{"compound": "Ni6WO12", "space_group": "R-3", "method": "PBE+U", "volume [A^3/atom]": 10.3}
{"compound": "Ti₂W₃", "space_group": "Fmmm", "method": "DFT-PBE", "volume [A^3/atom]": 16.2}